Calculated properties

Compound  Space group  System  Functional  Remark  Result
TlC₄O₂F₂  P-1, #2  electrons in the conduction band  r²SCAN + spin-orbit coupling  -  Seebeck coefficient at 600 K and a carrier concentration of 1e+18 cm⁻³ -607 uV/K; Seebeck coefficient at 600 K and a carrier concentration of 1e+19 cm⁻³ -409 uV/K; Seebeck coefficient at 600 K and a carrier concentration of 1e+20 cm⁻³ -217 uV/K; Seebeck coefficient at 600 K and a carrier concentration of 1e+21 cm⁻³ -52 uV/K
MoTe₂  P-6m2, #187  p-type carriers  r²SCAN + spin-orbit coupling  The undoped crystal's own electrons and holes change the coefficient by 10 μV/K or more up to 10¹⁹ per cm³ at 900 K, and the second set's often at heavier doping and lower temperature too. Those values hang on the gap, and on giving electrons and holes the same relaxation time. r2SCAN usually makes a gap too narrow. HSE06 gives these bands a gap of 1.17 eV  Seebeck coefficient at 600 K and a carrier concentration of 1e+18 cm⁻³ 681 uV/K; Seebeck coefficient at 600 K and a carrier concentration of 1e+19 cm⁻³ 488 uV/K; Seebeck coefficient at 600 K and a carrier concentration of 1e+20 cm⁻³ 294 uV/K; Seebeck coefficient at 600 K and a carrier concentration of 1e+21 cm⁻³ 129 uV/K
Be₂TeSe  P-4m2, #115  electrons in the conduction band  r²SCAN + spin-orbit coupling  -  Seebeck coefficient at 600 K and a carrier concentration of 1e+18 cm⁻³ -470 uV/K; Seebeck coefficient at 600 K and a carrier concentration of 1e+19 cm⁻³ -278 uV/K; Seebeck coefficient at 600 K and a carrier concentration of 1e+20 cm⁻³ -130 uV/K
LiRbBr₂  Cmcm, #63  electrons in the conduction band  r²SCAN + spin-orbit coupling  -  Seebeck coefficient at 600 K and a carrier concentration of 1e+18 cm⁻³ -460 uV/K; Seebeck coefficient at 600 K and a carrier concentration of 1e+19 cm⁻³ -266 uV/K; Seebeck coefficient at 600 K and a carrier concentration of 1e+20 cm⁻³ -102 uV/K
LaKGeS₄  P2₁, #4  electrons in the conduction band  HSE06 + spin-orbit coupling  -  Seebeck coefficient at 600 K and a carrier concentration of 1e+18 cm⁻³ -636 uV/K; Seebeck coefficient at 600 K and a carrier concentration of 1e+19 cm⁻³ -438 uV/K; Seebeck coefficient at 600 K and a carrier concentration of 1e+20 cm⁻³ -244 uV/K; Seebeck coefficient at 600 K and a carrier concentration of 1e+21 cm⁻³ -78 uV/K
SnHgSe  P3m1, #156  p-type carriers  r²SCAN + spin-orbit coupling  The undoped crystal's own electrons and holes change the coefficient by 10 μV/K or more up to 10²⁰ per cm³ at 300 K, up to 10²¹ at 600 K and up to 10²¹ at 900 K, and the second set's often at heavier doping and lower temperature too. Those values, of which some even have their sign reversed, hang on the overlap, and on giving electrons and holes the same relaxation time. r2SCAN can close a real gap. HSE06 gives these bands no gap  Seebeck coefficient at 600 K and a carrier concentration of 1e+18 cm⁻³ -25 uV/K; Seebeck coefficient at 600 K and a carrier concentration of 1e+19 cm⁻³ -24 uV/K; Seebeck coefficient at 600 K and a carrier concentration of 1e+20 cm⁻³ -16 uV/K; Seebeck coefficient at 600 K and a carrier concentration of 1e+21 cm⁻³ 39 uV/K
Ag₃SbSe₄  I-42m, #121  electrons in the conduction band  HSE06 + spin-orbit coupling  -  Seebeck coefficient at 600 K and a carrier concentration of 1e+18 cm⁻³ -274 uV/K; Seebeck coefficient at 600 K and a carrier concentration of 1e+19 cm⁻³ -124 uV/K; Seebeck coefficient at 600 K and a carrier concentration of 1e+20 cm⁻³ -79 uV/K
HoRbS₂  R-3m, #166  p-type carriers  r²SCAN + spin-orbit coupling  -  Seebeck coefficient at 600 K and a carrier concentration of 1e+18 cm⁻³ 634 uV/K; Seebeck coefficient at 600 K and a carrier concentration of 1e+19 cm⁻³ 438 uV/K; Seebeck coefficient at 600 K and a carrier concentration of 1e+20 cm⁻³ 251 uV/K; Seebeck coefficient at 600 K and a carrier concentration of 1e+21 cm⁻³ 104 uV/K
CuTe₂Br  P2₁/c, #14  p-type carriers  r²SCAN + spin-orbit coupling  The undoped crystal's own electrons and holes change the coefficient by 10 μV/K or more up to 10¹⁸ per cm³ at 600 K and up to 10²⁰ at 900 K, and the second set's often at heavier doping and lower temperature too. Those values, of which some even have their sign reversed, hang on the gap, and on giving electrons and holes the same relaxation time. r2SCAN usually makes a gap too narrow. HSE06 gives these bands a gap of 1.25 eV  Seebeck coefficient at 600 K and a carrier concentration of 1e+18 cm⁻³ 461 uV/K; Seebeck coefficient at 600 K and a carrier concentration of 1e+19 cm⁻³ 541 uV/K; Seebeck coefficient at 600 K and a carrier concentration of 1e+20 cm⁻³ 347 uV/K; Seebeck coefficient at 600 K and a carrier concentration of 1e+21 cm⁻³ 153 uV/K
Pb₂HF₁₀P  P-1, #2  p-type carriers  r²SCAN + spin-orbit coupling  -  Seebeck coefficient at 600 K and a carrier concentration of 1e+18 cm⁻³ 743 uV/K; Seebeck coefficient at 600 K and a carrier concentration of 1e+19 cm⁻³ 545 uV/K; Seebeck coefficient at 600 K and a carrier concentration of 1e+20 cm⁻³ 347 uV/K; Seebeck coefficient at 600 K and a carrier concentration of 1e+21 cm⁻³ 156 uV/K
BN  P-6m2  electrons  HSE06 + spin-orbit coupling  -  Seebeck coefficient at 600 K and a carrier concentration of 1e+18 cm⁻³ -743 uV/K; Seebeck coefficient at 600 K and a carrier concentration of 1e+19 cm⁻³ -545 uV/K; Seebeck coefficient at 600 K and a carrier concentration of 1e+20 cm⁻³ -348 uV/K; Seebeck coefficient at 600 K and a carrier concentration of 1e+21 cm⁻³ -165 uV/K
TaO₂  Pbca, #61  electrons in the conduction band  r²SCAN + spin-orbit coupling  The undoped crystal's own electrons and holes change the coefficient by 10 μV/K or more up to 10²⁰ per cm³ at 300 K, up to 10²⁰ at 600 K and up to 10²⁰ at 900 K, and the second set's often at heavier doping and lower temperature too. Those values hang on the overlap, and on giving electrons and holes the same relaxation time. r2SCAN can close a real gap. HSE06 gives these bands a gap of 0.45 eV  Seebeck coefficient at 600 K and a carrier concentration of 1e+18 cm⁻³ -39 uV/K; Seebeck coefficient at 600 K and a carrier concentration of 1e+19 cm⁻³ -41 uV/K; Seebeck coefficient at 600 K and a carrier concentration of 1e+20 cm⁻³ -60 uV/K; Seebeck coefficient at 600 K and a carrier concentration of 1e+21 cm⁻³ -46 uV/K
α-AlNa₃H₆  -  electrons in the conduction band  HSE06 + spin-orbit coupling  -  Seebeck coefficient at 600 K and a carrier concentration of 1e+18 cm⁻³ -474 uV/K; Seebeck coefficient at 600 K and a carrier concentration of 1e+19 cm⁻³ -280 uV/K; Seebeck coefficient at 600 K and a carrier concentration of 1e+20 cm⁻³ -112 uV/K
Bi₃AsSe₃  P2₁/m, #11  p-type carriers  HSE06 + spin-orbit coupling  -  Seebeck coefficient at 600 K and a carrier concentration of 1e+18 cm⁻³ -17 uV/K; Seebeck coefficient at 600 K and a carrier concentration of 1e+19 cm⁻³ 84 uV/K; Seebeck coefficient at 600 K and a carrier concentration of 1e+20 cm⁻³ 144 uV/K; Seebeck coefficient at 600 K and a carrier concentration of 1e+21 cm⁻³ 74 uV/K
Zn₂Ba₂O₂TeSe  P3m1, #156  electrons in the conduction band  HSE06 + spin-orbit coupling  -  Seebeck coefficient at 600 K and a carrier concentration of 1e+18 cm⁻³ -442 uV/K; Seebeck coefficient at 600 K and a carrier concentration of 1e+19 cm⁻³ -249 uV/K; Seebeck coefficient at 600 K and a carrier concentration of 1e+20 cm⁻³ -80 uV/K
GaAuHf  P-6m2, #187  electrons in the conduction band  r²SCAN + spin-orbit coupling  The undoped crystal's own electrons and holes change the coefficient by 10 μV/K or more up to 10²¹ per cm³ at 300 K, up to 10²¹ at 600 K and up to 10²¹ at 900 K, and the second set's often at heavier doping and lower temperature too. Those values hang on the overlap, and on giving electrons and holes the same relaxation time. HSE06 gives these bands no gap  Seebeck coefficient at 600 K and a carrier concentration of 1e+18 cm⁻³ -17 uV/K; Seebeck coefficient at 600 K and a carrier concentration of 1e+19 cm⁻³ -18 uV/K; Seebeck coefficient at 600 K and a carrier concentration of 1e+20 cm⁻³ -18 uV/K; Seebeck coefficient at 600 K and a carrier concentration of 1e+21 cm⁻³ -21 uV/K
SrMgS₂O₈  R-3, #148  electrons in the conduction band  r²SCAN + spin-orbit coupling  -  Seebeck coefficient at 600 K and a carrier concentration of 1e+18 cm⁻³ -490 uV/K; Seebeck coefficient at 600 K and a carrier concentration of 1e+19 cm⁻³ -295 uV/K; Seebeck coefficient at 600 K and a carrier concentration of 1e+20 cm⁻³ -122 uV/K
Hf₂Y₂O₅S₂  I4/mmm, #139  p-type carriers  HSE06 + spin-orbit coupling  -  Seebeck coefficient at 600 K and a carrier concentration of 1e+18 cm⁻³ 605 uV/K; Seebeck coefficient at 600 K and a carrier concentration of 1e+19 cm⁻³ 407 uV/K; Seebeck coefficient at 600 K and a carrier concentration of 1e+20 cm⁻³ 218 uV/K; Seebeck coefficient at 600 K and a carrier concentration of 1e+21 cm⁻³ 56 uV/K
PtCuPS₂  Cmc2₁, #36  electrons in the conduction band  r²SCAN + spin-orbit coupling  The undoped crystal's own electrons and holes change the coefficient by 10 μV/K or more up to 10¹⁹ per cm³ at 300 K, up to 10²⁰ at 600 K and up to 10²⁰ at 900 K, and the second set's often at heavier doping and lower temperature too. Those values hang on the gap, and on giving electrons and holes the same relaxation time. r2SCAN usually makes a gap too narrow. HSE06 gives these bands a gap of 0.71 eV  Seebeck coefficient at 600 K and a carrier concentration of 1e+18 cm⁻³ -33 uV/K; Seebeck coefficient at 600 K and a carrier concentration of 1e+19 cm⁻³ -106 uV/K; Seebeck coefficient at 600 K and a carrier concentration of 1e+20 cm⁻³ -256 uV/K; Seebeck coefficient at 600 K and a carrier concentration of 1e+21 cm⁻³ -133 uV/K
GaIn₃P₄  P-43m, #215  p-type carriers  HSE06 + spin-orbit coupling  -  Seebeck coefficient at 600 K and a carrier concentration of 1e+18 cm⁻³ 628 uV/K; Seebeck coefficient at 600 K and a carrier concentration of 1e+19 cm⁻³ 431 uV/K; Seebeck coefficient at 600 K and a carrier concentration of 1e+20 cm⁻³ 242 uV/K; Seebeck coefficient at 600 K and a carrier concentration of 1e+21 cm⁻³ 88 uV/K
ScY₇O₁₂  C2/c, #15  electrons in the conduction band  HSE06 + spin-orbit coupling  -  Seebeck coefficient at 600 K and a carrier concentration of 1e+18 cm⁻³ -516 uV/K; Seebeck coefficient at 600 K and a carrier concentration of 1e+19 cm⁻³ -320 uV/K; Seebeck coefficient at 600 K and a carrier concentration of 1e+20 cm⁻³ -142 uV/K; Seebeck coefficient at 600 K and a carrier concentration of 1e+21 cm⁻³ -30 uV/K
rock-salt CdSe  -  p-type carriers  HSE06 + spin-orbit coupling  -  Seebeck coefficient at 600 K and a carrier concentration of 1e+18 cm⁻³ -24 uV/K; Seebeck coefficient at 600 K and a carrier concentration of 1e+19 cm⁻³ 216 uV/K; Seebeck coefficient at 600 K and a carrier concentration of 1e+20 cm⁻³ 366 uV/K; Seebeck coefficient at 600 K and a carrier concentration of 1e+21 cm⁻³ 183 uV/K
PuBr3-type DyCl₃  -  p-type carriers  r²SCAN + spin-orbit coupling  -  Seebeck coefficient at 600 K and a carrier concentration of 1e+18 cm⁻³ 672 uV/K; Seebeck coefficient at 600 K and a carrier concentration of 1e+19 cm⁻³ 474 uV/K; Seebeck coefficient at 600 K and a carrier concentration of 1e+20 cm⁻³ 280 uV/K; Seebeck coefficient at 600 K and a carrier concentration of 1e+21 cm⁻³ 114 uV/K
W₂SeS₃  Pm, #6  electrons in the conduction band  r²SCAN + spin-orbit coupling  The undoped crystal's own electrons and holes change the coefficient by 10 μV/K or more up to 10¹⁸ per cm³ at 900 K, and the second set's often at heavier doping and lower temperature too. Those values hang on the gap, and on giving electrons and holes the same relaxation time. r2SCAN usually makes a gap too narrow. HSE06 gives these bands a gap of 1.39 eV  Seebeck coefficient at 600 K and a carrier concentration of 1e+18 cm⁻³ -629 uV/K; Seebeck coefficient at 600 K and a carrier concentration of 1e+19 cm⁻³ -432 uV/K; Seebeck coefficient at 600 K and a carrier concentration of 1e+20 cm⁻³ -247 uV/K; Seebeck coefficient at 600 K and a carrier concentration of 1e+21 cm⁻³ -121 uV/K
Al2SnS4  Cccm  electrons  HSE06 + spin-orbit coupling  -  Seebeck coefficient at 600 K and a carrier concentration of 1e+18 cm⁻³ -590 uV/K; Seebeck coefficient at 600 K and a carrier concentration of 1e+19 cm⁻³ -393 uV/K; Seebeck coefficient at 600 K and a carrier concentration of 1e+20 cm⁻³ -208 uV/K; Seebeck coefficient at 600 K and a carrier concentration of 1e+21 cm⁻³ -99 uV/K
Al₃CuSe₅  P1, #1  electrons in the conduction band  HSE06 + spin-orbit coupling  -  Seebeck coefficient at 600 K and a carrier concentration of 1e+18 cm⁻³ -438 uV/K; Seebeck coefficient at 600 K and a carrier concentration of 1e+19 cm⁻³ -261 uV/K; Seebeck coefficient at 600 K and a carrier concentration of 1e+20 cm⁻³ -155 uV/K; Seebeck coefficient at 600 K and a carrier concentration of 1e+21 cm⁻³ -53 uV/K
AlSr₃As₃  Cmce, #64  electrons in the conduction band  r²SCAN + spin-orbit coupling  -  Seebeck coefficient at 600 K and a carrier concentration of 1e+18 cm⁻³ -523 uV/K; Seebeck coefficient at 600 K and a carrier concentration of 1e+19 cm⁻³ -327 uV/K; Seebeck coefficient at 600 K and a carrier concentration of 1e+20 cm⁻³ -156 uV/K; Seebeck coefficient at 600 K and a carrier concentration of 1e+21 cm⁻³ -61 uV/K
SrBi₆O₂₀P₄  P-1, #2  electrons in the conduction band  r²SCAN + spin-orbit coupling  -  Seebeck coefficient at 600 K and a carrier concentration of 1e+18 cm⁻³ -732 uV/K; Seebeck coefficient at 600 K and a carrier concentration of 1e+19 cm⁻³ -533 uV/K; Seebeck coefficient at 600 K and a carrier concentration of 1e+20 cm⁻³ -335 uV/K; Seebeck coefficient at 600 K and a carrier concentration of 1e+21 cm⁻³ -134 uV/K
β-ZnB₄O₇  -  p-type carriers  HSE06 + spin-orbit coupling  -  Seebeck coefficient at 600 K and a carrier concentration of 1e+18 cm⁻³ 691 uV/K; Seebeck coefficient at 600 K and a carrier concentration of 1e+19 cm⁻³ 493 uV/K; Seebeck coefficient at 600 K and a carrier concentration of 1e+20 cm⁻³ 298 uV/K; Seebeck coefficient at 600 K and a carrier concentration of 1e+21 cm⁻³ 122 uV/K
rock-salt ScP  Fm-3m  holes  HSE06 + spin-orbit coupling  -  Seebeck coefficient at 600 K and a carrier concentration of 1e+18 cm⁻³ -9 uV/K; Seebeck coefficient at 600 K and a carrier concentration of 1e+19 cm⁻³ -9 uV/K; Seebeck coefficient at 600 K and a carrier concentration of 1e+20 cm⁻³ -8 uV/K; Seebeck coefficient at 600 K and a carrier concentration of 1e+21 cm⁻³ 4 uV/K
Pt₂LuB  P6₂22, #180  electrons in the conduction band  HSE06 + spin-orbit coupling  -  Seebeck coefficient at 600 K and a carrier concentration of 1e+18 cm⁻³ 15 uV/K; Seebeck coefficient at 600 K and a carrier concentration of 1e+19 cm⁻³ 15 uV/K; Seebeck coefficient at 600 K and a carrier concentration of 1e+20 cm⁻³ 9 uV/K; Seebeck coefficient at 600 K and a carrier concentration of 1e+21 cm⁻³ -51 uV/K
high-temperature monoclinic BiPO₄  -  p-type carriers  r²SCAN + spin-orbit coupling  -  Seebeck coefficient at 600 K and a carrier concentration of 1e+18 cm⁻³ 683 uV/K; Seebeck coefficient at 600 K and a carrier concentration of 1e+19 cm⁻³ 485 uV/K; Seebeck coefficient at 600 K and a carrier concentration of 1e+20 cm⁻³ 294 uV/K; Seebeck coefficient at 600 K and a carrier concentration of 1e+21 cm⁻³ 141 uV/K